Relaxed structures from a DFT study of Mg on Al's site at the P core of the 30° Shockley partial in AlP (F-43m)

They can include metastable forms and reference structures, such as a clean host or a free molecule. Learned potentials proposed many of the starting structures, and made any amorphous part.

The defect in the dipole's cell (Al287MgP288, charge -1), relaxed in r2SCAN:
576
Lattice="20.7067 -18.9869 0.9243 19.6401 18.9869 -0.847 0 0 15.4947" pbc="T T T"
P 12.066 9.083 -0.363
Al 27.742 9.87 -0.306
P 16.603 5.924 -0.2
P 23.322 5.912 -0.172
Al 18.843 6.704 -0.169
Al 25.552 6.698 -0.226
P 18.815 9.072 -0.182
P 25.52 9.066 -0.23
Al 14.318 9.865 -0.247
Al 21.053 9.856 -0.178
P 14.345 12.241 -0.223
Al 23.282 13.01 -0.174
Al 23.39 3.544 -0.116
Al 16.668 3.558 -0.134
P 21.05 12.223 -0.144
Al 16.595 13.029 -0.15
P 16.658 15.401 -0.063
P 23.297 15.37 -0.102
Al 14.711 0.407 0.022
Al 21.28 0.386 0.026
Al 18.91 16.206 -0.042
P 12.563 -0.44 0.095
Al 25.948 -2.759 0.216
Al 12.549 -2.815 0.258
P 28.295 -6.702 0.37
Al 10.362 -6.094 0.433
P 10.402 -3.779 0.425
P 30.56 -3.471 0.36
Al 30.54 -5.865 0.457
P 8.1 -6.765 0.571
Al 5.873 -2.81 0.655
P 5.909 -0.48 0.737
Al 32.831 -2.721 0.793
Al 3.8 0.399 0.908
P 39.802 -0.406 1.029
Al 37.586 0.394 1.09
P 33.001 -0.366 1.178
P 4.11 2.766 1.175
Al 6.394 3.552 1.278
P 6.42 5.935 1.328
Al 33.315 3.614 1.416
P 9.31 -0.617 1.515
P 33.353 5.977 1.454
Al 8.682 6.69 1.506
P 11.032 2.716 1.622
P 31.087 2.92 1.571
P 13.219 5.923 1.649
Al 28.886 6.758 1.597
P 28.871 9.116 1.613
Al 10.942 9.903 1.552
Al 13.262 3.548 1.722
P 26.675 5.924 1.705
Al 15.465 6.707 1.725
P 15.451 9.08 1.702
Al 24.407 9.859 1.716
P 24.401 12.226 1.746
P 29.003 -0.419 1.849
P 17.798 2.761 1.824
P 24.512 2.756 1.826
Al 20.033 3.546 1.835
Al 26.734 3.551 1.76
P 19.968 5.915 1.776
Al 22.203 6.702 1.765
P 22.173 9.07 1.755
Al 17.695 9.866 1.753
P 17.71 12.238 1.788
Al 19.951 13.03 1.804
Al 11.366 0.369 1.942
Al 24.647 0.388 1.934
P 20.003 15.402 1.888
Al 22.244 16.209 1.865
P 15.722 -0.396 2.023
P 22.423 -0.406 1.966
Al 17.942 0.395 1.979
P 18.093 -16.216 2.129
Al 20.329 -15.42 2.095
P 20.327 -3.56 2.101
Al 15.846 -2.765 2.127
Al 22.562 -2.773 2.105
P 20.394 -13.045 2.17
Al 22.639 -12.26 2.182
Al 15.94 -12.237 2.225
P 15.943 -9.869 2.247
P 22.657 -9.883 2.204
Al 18.175 -9.085 2.204
Al 24.902 -9.095 2.247
P 18.152 -6.715 2.185
P 24.892 -6.721 2.216
Al 20.386 -5.93 2.17
P 13.63 -3.568 2.22
P 27.095 -3.557 2.191
Al 29.336 -2.732 2.228
Al 31.062 0.645 2.171
Al 13.672 -5.939 2.262
Al 27.137 -5.927 2.284
Al 9.229 -2.88 2.258
P 29.41 -9.904 2.382
Al 11.47 -9.11 2.374
P 11.454 -6.75 2.402
P 31.669 -6.693 2.424
Al 6.984 -5.956 2.517
Al 33.929 -5.935 2.628
P 6.995 -3.596 2.567
P 33.982 -3.563 2.712
Mg 7.252 0.405 2.653
Al 36.252 -2.78 2.805
P 2.755 -0.405 2.873
Al 0.547 0.399 2.924
P 36.462 -0.413 3.004
Al 34.243 0.364 3.1
P 7.568 2.83 3.215
P 34.392 2.756 3.317
Al 32.241 6.745 3.41
Al 9.817 3.503 3.488
Al 30.033 3.679 3.542
P 9.842 5.896 3.47
P 29.994 6.028 3.528
P 12.075 9.098 3.512
Al 12.075 6.714 3.565
Al 25.556 6.711 3.645
P 25.527 9.08 3.642
Al 14.323 9.878 3.628
Al 27.753 9.887 3.561
P 14.405 2.757 3.698
P 27.855 2.758 3.687
Al 16.653 3.543 3.744
P 16.596 5.915 3.676
P 23.327 5.917 3.7
Al 18.838 6.701 3.707
P 18.817 9.072 3.692
Al 21.056 9.862 3.696
P 21.065 12.234 3.73
P 14.341 12.254 3.653
Al 16.591 13.034 3.727
Al 23.301 13.029 3.698
Al 27.963 0.37 3.82
P 21.164 2.756 3.78
Al 23.39 3.547 3.755
P 16.644 15.405 3.819
P 23.351 15.399 3.775
Al 18.893 16.207 3.835
P 19.087 -0.404 3.908
P 25.739 -0.407 3.901
Al 14.528 0.395 3.925
Al 21.303 0.389 3.891
P 21.437 -16.212 4.025
Al 23.694 -15.426 4.037
Al 19.202 -2.772 4.029
P 12.271 -0.404 4.032
Al 16.975 -15.425 4.079
P 17.042 -13.046 4.147
P 23.757 -13.047 4.12
Al 19.276 -12.255 4.113
P 19.291 -9.879 4.138
Al 21.531 -9.093 4.137
P 21.513 -6.72 4.115
Al 17.032 -5.932 4.123
Al 23.755 -5.934 4.14
P 16.978 -3.563 4.058
P 23.699 -3.564 4.063
Al 12.481 -2.769 4.14
Al 25.939 -2.766 4.097
Al 26.008 -12.255 4.186
P 26.035 -9.874 4.197
Al 14.828 -9.091 4.195
P 14.806 -6.724 4.182
P 28.299 -6.696 4.244
P 30.573 -3.459 4.229
P 12.604 -9.886 4.28
Al 28.287 -9.085 4.296
Al 10.303 -5.908 4.318
Al 30.545 -5.859 4.329
P 10.248 -3.504 4.316
P 8.095 -6.737 4.438
Al 5.945 -2.769 4.568
Al 32.866 -2.748 4.654
P 6.145 -0.428 4.747
Al 3.947 0.388 4.804
Al 31.124 0.644 4.763
P 39.746 -0.404 4.911
Al 37.533 0.397 4.977
P 4.124 2.771 5.042
P 33.191 -0.427 5.069
Al 6.393 3.577 5.104
P 6.423 5.952 5.216
Al 33.338 3.619 5.28
P 33.362 5.98 5.33
Al 8.686 6.697 5.37
Al 10.943 9.907 5.426
P 10.984 2.697 5.511
P 31.13 2.9 5.455
P 13.207 5.905 5.527
Al 28.881 6.767 5.478
P 28.868 9.123 5.486
Al 13.24 3.524 5.607
Al 26.725 3.555 5.61
P 19.969 5.914 5.648
P 26.671 5.928 5.574
Al 15.456 6.698 5.599
Al 22.204 6.699 5.637
P 15.447 9.073 5.573
P 22.171 9.068 5.629
Al 17.693 9.861 5.626
Al 24.404 9.852 5.59
P 24.393 12.217 5.625
P 17.802 2.76 5.694
P 24.504 2.757 5.695
Al 20.037 3.545 5.707
P 17.711 12.234 5.658
Al 19.952 13.029 5.673
Al 22.241 16.214 5.723
P 15.737 -0.404 5.83
P 22.403 -0.409 5.849
P 29.182 -0.355 5.753
Al 17.952 0.393 5.819
Al 24.619 0.388 5.819
P 20.003 15.401 5.753
P 18.079 -16.215 6.003
Al 20.318 -15.418 5.967
P 20.39 -13.042 6.042
Al 20.386 -5.932 6.047
P 13.633 -3.579 6.05
P 20.325 -3.562 5.98
Al 15.848 -2.772 5.981
Al 22.558 -2.775 5.982
Al 22.634 -12.252 6.053
Al 15.947 -12.235 6.098
P 15.946 -9.866 6.125
P 22.658 -9.876 6.077
Al 18.177 -9.085 6.08
Al 24.904 -9.087 6.124
P 18.152 -6.715 6.064
P 24.9 -6.71 6.091
Al 13.677 -5.948 6.117
P 27.119 -3.536 6.062
Al 29.365 -2.696 6.101
Al 11.218 0.381 6.051
Al 11.469 -9.112 6.212
P 11.456 -6.752 6.201
Al 27.148 -5.912 6.157
P 29.412 -9.899 6.257
P 31.667 -6.69 6.3
Al 6.981 -5.993 6.402
Al 9.189 -2.886 6.387
Al 33.926 -5.931 6.511
P 6.976 -3.641 6.483
P 33.971 -3.559 6.61
Al 36.239 -2.772 6.69
P 2.738 -0.395 6.698
Al 7.073 0.406 6.741
Al 0.535 0.406 6.767
P 36.424 -0.403 6.916
Al 34.205 0.415 7.036
P 9.187 -0.577 7.08
P 7.495 2.75 7.067
P 34.396 2.787 7.203
P 9.809 5.871 7.344
Al 32.235 6.754 7.28
Al 9.79 3.476 7.374
Al 30.01 3.632 7.391
P 30 5.995 7.391
Al 12.057 6.695 7.438
P 12.066 9.084 7.385
Al 27.745 9.866 7.439
P 16.602 5.923 7.549
Al 25.553 6.698 7.521
P 25.521 9.066 7.517
Al 14.318 9.866 7.5
P 14.345 12.241 7.524
Al 27.986 0.416 7.638
P 14.431 2.759 7.566
P 27.824 2.78 7.551
Al 23.391 3.543 7.631
Al 16.666 3.555 7.613
P 23.322 5.912 7.575
Al 18.843 6.705 7.579
P 18.817 9.074 7.566
Al 21.055 9.861 7.569
P 21.056 12.231 7.604
Al 16.595 13.029 7.598
Al 23.289 13.02 7.572
P 23.308 15.389 7.648
P 25.767 -0.398 7.748
P 21.161 2.754 7.656
P 16.657 15.401 7.686
Al 18.907 16.207 7.707
P 19.053 -0.401 7.786
Al 14.687 0.402 7.776
Al 21.28 0.385 7.771
P 21.434 -16.207 7.892
Al 23.69 -15.416 7.895
P 16.962 -3.558 7.932
P 23.707 -3.559 7.935
Al 19.19 -2.77 7.903
P 12.525 -0.444 7.855
Al 16.983 -15.418 7.96
P 17.045 -13.042 8.023
P 23.753 -13.04 7.99
Al 19.278 -12.252 7.988
P 19.295 -9.878 8.013
Al 21.533 -9.092 8.012
P 21.518 -6.719 7.989
Al 17.023 -5.929 7.997
Al 23.758 -5.93 8.013
Al 12.552 -2.819 8.007
Al 25.948 -2.759 7.964
Al 26.003 -12.25 8.064
P 12.585 -9.865 8.15
P 26.032 -9.871 8.076
Al 14.818 -9.087 8.068
P 14.793 -6.718 8.057
P 28.295 -6.699 8.119
P 30.56 -3.47 8.108
Al 28.285 -9.087 8.171
Al 10.36 -6.079 8.184
Al 30.541 -5.864 8.206
P 10.394 -3.754 8.18
P 8.104 -6.769 8.315
Al 5.886 -2.794 8.428
Al 32.83 -2.721 8.54
P 5.923 -0.416 8.606
Al 3.767 0.424 8.683
P 39.793 -0.405 8.785
Al 37.579 0.396 8.841
P 32.999 -0.365 8.923
P 4.085 2.783 8.919
Al 6.364 3.55 8.991
P 6.417 5.927 9.086
Al 33.315 3.613 9.162
P 33.354 5.976 9.199
P 31.087 2.92 9.318
Al 8.679 6.685 9.252
Al 28.887 6.754 9.343
Al 10.94 9.899 9.301
P 9.25 -0.595 9.356
P 11.028 2.714 9.359
P 13.214 5.918 9.396
P 15.448 9.078 9.449
P 28.873 9.11 9.358
Al 13.266 3.545 9.469
Al 26.734 3.55 9.506
P 19.967 5.915 9.523
P 26.675 5.923 9.451
Al 15.462 6.705 9.473
Al 22.202 6.701 9.512
P 22.172 9.07 9.502
Al 17.694 9.864 9.501
Al 24.406 9.855 9.463
P 17.709 12.237 9.536
P 24.398 12.223 9.493
P 29.002 -0.419 9.597
P 17.798 2.76 9.571
P 24.512 2.756 9.572
Al 20.034 3.546 9.582
Al 19.95 13.029 9.552
P 20.001 15.401 9.636
Al 22.24 16.206 9.614
P 22.424 -0.407 9.711
Al 11.356 0.381 9.715
Al 17.943 0.394 9.722
Al 24.648 0.387 9.681
Al 20.325 -15.417 9.843
P 20.328 -3.561 9.847
P 15.723 -0.4 9.763
P 18.089 -16.215 9.878
P 20.391 -13.043 9.919
Al 22.633 -12.257 9.931
P 18.153 -6.716 9.931
Al 20.387 -5.931 9.917
P 27.094 -3.556 9.939
Al 15.852 -2.769 9.872
Al 22.562 -2.773 9.852
Al 31.061 0.645 9.918
Al 15.941 -12.238 9.971
P 15.944 -9.87 9.993
P 22.655 -9.881 9.954
Al 18.175 -9.086 9.951
Al 24.899 -9.09 10.002
P 24.891 -6.717 9.968
Al 13.678 -5.946 10.007
Al 27.137 -5.926 10.033
P 13.637 -3.575 9.963
Al 9.225 -2.903 10.036
Al 29.335 -2.732 9.976
P 29.408 -9.909 10.132
Al 11.472 -9.115 10.117
P 11.46 -6.755 10.141
P 31.667 -6.696 10.173
Al 6.986 -5.984 10.261
P 7 -3.622 10.313
Al 33.927 -5.937 10.375
Al 7.242 0.392 10.389
P 33.979 -3.565 10.46
Al 36.248 -2.781 10.553
P 2.739 -0.406 10.631
Al 0.53 0.402 10.68
P 36.453 -0.414 10.752
Al 34.237 0.365 10.849
P 7.544 2.716 10.914
P 34.39 2.757 11.066
Al 9.826 3.457 11.238
P 9.819 5.856 11.216
Al 32.241 6.741 11.156
Al 30.033 3.678 11.29
P 29.994 6.027 11.276
Al 12.062 6.69 11.313
P 12.065 9.08 11.259
Al 27.755 9.875 11.308
P 14.408 2.754 11.444
P 27.855 2.757 11.434
P 16.595 5.914 11.423
P 23.327 5.916 11.447
Al 25.556 6.709 11.391
P 18.818 9.073 11.439
P 25.527 9.077 11.389
Al 14.315 9.868 11.375
Al 21.057 9.863 11.443
P 14.336 12.246 11.4
Al 23.304 13.03 11.448
P 21.165 2.756 11.526
Al 16.656 3.543 11.491
Al 23.39 3.547 11.501
Al 18.838 6.701 11.454
P 21.068 12.236 11.477
Al 16.587 13.029 11.474
P 23.359 15.405 11.521
P 25.738 -0.406 11.649
Al 21.306 0.389 11.636
Al 27.961 0.37 11.568
P 16.639 15.401 11.565
Al 18.888 16.204 11.583
P 19.091 -0.405 11.65
Al 14.544 0.392 11.668
P 21.431 -16.21 11.775
Al 16.973 -15.424 11.828
Al 23.684 -15.42 11.791
P 16.981 -3.565 11.805
P 23.697 -3.562 11.812
Al 19.204 -2.772 11.775
Al 25.938 -2.766 11.845
P 12.293 -0.415 11.77
P 17.039 -13.045 11.895
P 23.752 -13.044 11.871
Al 19.273 -12.253 11.862
Al 26.004 -12.261 11.94
P 19.289 -9.878 11.887
P 26.034 -9.88 11.948
Al 14.829 -9.094 11.941
Al 21.528 -9.092 11.887
P 14.809 -6.727 11.929
P 21.511 -6.719 11.864
Al 17.034 -5.934 11.87
Al 23.752 -5.931 11.889
Al 12.495 -2.782 11.885
P 12.605 -9.891 12.024
Al 28.285 -9.089 12.046
P 28.298 -6.7 11.992
P 30.572 -3.461 11.977
Al 10.312 -5.933 12.062
Al 30.544 -5.862 12.078
P 10.267 -3.533 12.061
P 8.1 -6.752 12.182
Al 5.964 -2.794 12.297
Al 32.864 -2.75 12.403
P 6.229 -0.421 12.388
Al 3.963 0.384 12.531
Al 31.122 0.645 12.511
P 39.73 -0.407 12.658
Al 37.522 0.398 12.725
P 33.188 -0.428 12.819
P 4.124 2.758 12.786
Al 6.393 3.525 12.863
P 6.43 5.91 12.949
Al 33.337 3.62 13.029
P 33.361 5.981 13.079
Al 8.685 6.681 13.123
P 31.128 2.901 13.204
Al 28.88 6.765 13.227
P 28.868 9.12 13.236
Al 10.94 9.899 13.173
P 10.99 2.682 13.259
P 13.204 5.9 13.274
P 26.67 5.927 13.322
Al 15.454 6.696 13.346
P 15.445 9.071 13.32
Al 24.404 9.849 13.336
P 17.805 2.76 13.441
P 24.504 2.757 13.443
Al 13.244 3.521 13.354
Al 26.724 3.554 13.358
P 19.969 5.914 13.395
Al 22.204 6.698 13.384
P 22.171 9.066 13.375
Al 17.691 9.86 13.373
P 17.709 12.232 13.405
P 24.393 12.213 13.371
Al 19.95 13.027 13.42
P 29.18 -0.356 13.5
Al 20.038 3.546 13.454
P 20.003 15.399 13.496
Al 22.241 16.211 13.473
P 15.753 -0.405 13.572
P 22.402 -0.408 13.597
Al 17.963 0.394 13.563
Al 24.618 0.388 13.567
Al 20.316 -15.417 13.72
P 20.324 -3.561 13.729
Al 15.852 -2.774 13.729
Al 22.557 -2.774 13.731
P 18.076 -16.214 13.752
P 20.387 -13.042 13.791
Al 22.63 -12.253 13.806
Al 15.945 -12.234 13.847
P 22.656 -9.877 13.826
Al 18.175 -9.084 13.829
P 18.15 -6.714 13.813
P 24.899 -6.711 13.838
Al 20.384 -5.93 13.795
P 13.638 -3.583 13.799
P 27.118 -3.537 13.809
Al 29.364 -2.697 13.848
Al 11.249 0.362 13.784
P 15.944 -9.866 13.875
Al 24.902 -9.087 13.871
P 11.463 -6.767 13.947
Al 13.68 -5.951 13.865
Al 27.147 -5.913 13.905
P 29.41 -9.913 14.003
Al 11.472 -9.123 13.959
P 31.665 -6.696 14.046
Al 6.984 -6.004 14.142
Al 9.207 -2.915 14.121
P 6.986 -3.656 14.214
Al 33.924 -5.935 14.259
P 33.969 -3.562 14.357
Al 36.237 -2.774 14.438
P 2.741 -0.399 14.418
Al 0.538 0.404 14.498
Al 7.128 0.381 14.468
P 36.421 -0.404 14.665
P 9.241 -0.612 14.764
Al 34.203 0.415 14.785
P 7.51 2.731 14.822
P 34.395 2.787 14.951
Al 32.235 6.755 15.031
Al 9.802 3.466 15.131
Al 30.009 3.633 15.14
P 9.812 5.864 15.093
P 30 5.995 15.141
Al 12.058 6.693 15.188
P 14.435 2.762 15.314
P 27.824 2.78 15.299
Al 27.986 0.416 15.385
P 21.161 2.754 15.404
P 19.053 -0.4 15.537
P 25.766 -0.398 15.496
P 21.441 -16.21 15.638
Al 16.982 -15.417 15.709
Al 23.702 -15.429 15.659
P 23.757 -13.05 15.734
Al 19.277 -12.252 15.738
P 21.517 -6.718 15.737
Al 17.021 -5.927 15.747
P 16.96 -3.556 15.683
P 23.706 -3.559 15.682
Al 19.189 -2.768 15.652
P 17.044 -13.041 15.771
Al 26.009 -12.264 15.801
P 19.294 -9.877 15.761
P 26.034 -9.882 15.814
Al 14.816 -9.085 15.818
Al 21.532 -9.091 15.761
P 14.79 -6.715 15.809
Al 23.758 -5.93 15.761
P 12.584 -9.864 15.902
Al 28.285 -9.091 15.917
